formula	symmetry	functional	Pd 4d PDOS at E_F (states/eV/Pd atom)	Sn 5s PDOS at E_F (states/eV/Sn atom)	Sn 5p PDOS at E_F (states/eV/Sn atom)	Te 5s PDOS at E_F (states/eV/Te atom)	Te 5p PDOS at E_F (states/eV/Te atom)
Pd8SnTe2	C2/m, no. 12	r2SCAN	0.27	0.12	0.21	0.042	0.46